Calculated properties

1. monoclinic ordered GeS0.125Se0.875 (Pm), +3% equibiaxial strain in (001): rev-vdW-DF2 reciprocal of the direction-averaged inverse hole effective mass 0.507 m_e, E_strain 10.93 meV per atom, mean in-plane stress σ_∥ (positive = tensile) 2.388 GPa
2. monoclinic HgAgSbS3 (Cc), using the AgHgAsS3 cell parameters: r²SCAN reciprocal of the direction-averaged inverse hole effective mass 0.664 m_e
3. tetragonal silicon diselenide (SiSe2) (I-42d), using the SiS2 cell parameters: rev-vdW-DF2 reciprocal of the direction-averaged inverse hole effective mass 0.394 m_e
4. orthorhombic ordered W0.25Mo0.75Te2 (Pmm2): rev-vdW-DF2 (remark: doubtful) reciprocal of the direction-averaged inverse hole effective mass 1.533 m_e
5. ScTaO4 (P-4m2), on the lattice of VTaO4: AM05 reciprocal of the direction-averaged inverse hole effective mass 1.074 m_e
6. monoclinic ordered Cd0.8Hg0.2S (Cm): GGA-PBEsol reciprocal of the direction-averaged inverse hole effective mass 0.210 m_e
7. Cu2O (Pn-3m), +1.2% biaxial strain in the (110) plane: GGA-PBEsol reciprocal of the direction-averaged inverse hole effective mass 0.342 m_e, E_strain 0.373 meV per atom, mean in-plane stress σ_∥ (positive = tensile) 0.376 GPa; vs experiment: unstrained Cu2O (Pn-3m): hole mass 0.58 m_e (cyclotron resonance)
8. rhombohedral ordered Sc0.5In0.5N (R-3m): GGA-PBEsol reciprocal of the direction-averaged inverse hole effective mass 0.410 m_e, Hill shear modulus 110.7 GPa, Hill-averaged Young's modulus 278.3 GPa, elastic stiffness c11 380.0 GPa, elastic stiffness c12 109.2 GPa
9. LaScAl2O6 (R32): GGA-PBE reciprocal of the direction-averaged inverse hole effective mass 1.017 m_e
10. HfZr3O8 (C2/m), at 8 GPa: r²SCAN (remark: doubtful) reciprocal of the direction-averaged inverse hole effective mass 0.703 m_e
11. trigonal AlGaIn4N6 (P3m1): LDA (remark: doubtful: the gap is so narrow that the bands may be inverted) reciprocal of the direction-averaged inverse hole effective mass 0.140 m_e
12. orthorhombic PbGeZrTiO6 (Pmm2): GGA-PBE reciprocal of the direction-averaged inverse hole effective mass 0.696 m_e
13. marcasite-type ruthenium diarsenide (Pnnm), uniaxial strain ∥ [010]: +1.5%, transverse dimensions constant: r²SCAN reciprocal of the direction-averaged inverse hole effective mass 0.294 m_e, E_strain 4.501 meV per atom, σ_uniaxial (tensile > 0) 5.606 GPa
14. tetragonal Sn3Pb2BaO9 (P4/mmm): GGA-PBE (remark: doubtful) reciprocal of the direction-averaged inverse hole effective mass 1.341 m_e
15. monoclinic sodium tetrahydroxyborate (NaH4BO4) (P2_1/c), at 1 GPa: PBE+D3(BJ) reciprocal of the direction-averaged inverse hole effective mass 6.668 m_e
16. HfPtS4 (P2/m): GGA-PBE (remark: doubtful) reciprocal of the direction-averaged inverse hole effective mass 0.590 m_e
17. monoclinic Al2GaBAs4 (Cm): r²SCAN reciprocal of the direction-averaged inverse hole effective mass 0.238 m_e
18. K4CdP2 (R-3m), +1.6% uniaxial strain along [11-20]: r²SCAN (remark: doubtful) reciprocal of the direction-averaged inverse hole effective mass 2.316 m_e
19. cubic strontium titanate (SrTiO3) (Pm-3m), using the SrHfO3 cell parameters: GGA-PBE (remark: doubtful) reciprocal of the direction-averaged inverse hole effective mass 1.347 m_e
20. rhombohedral ordered Mg0.5Zn0.5O (R3m): r²SCAN (remark: doubtful) reciprocal of the direction-averaged inverse hole effective mass 0.815 m_e
21. tetragonal ordered Hf0.5Ti0.5O2 (P-4m2): LDA (remark: doubtful) reciprocal of the direction-averaged inverse hole effective mass 1.745 m_e
22. MoSeTe (Pm), +1.6% biaxial strain in the (001) plane, other dimensions held: rev-vdW-DF2 reciprocal of the direction-averaged inverse hole effective mass 1.381 m_e, E_strain 6.162 meV per atom, mean in-plane stress σ_∥ (positive = tensile) 2.732 GPa
23. monoclinic VYLi4O6 (C2): GGA-PBEsol reciprocal of the direction-averaged inverse hole effective mass 1.658 m_e
24. monoclinic Al3In2NP4 (Cm), -1% equibiaxial strain in (010): GGA-PBEsol reciprocal of the direction-averaged inverse hole effective mass 0.428 m_e, E_strain 2.325 meV per atom, mean in-plane stress σ_∥ (positive = tensile) -1.832 GPa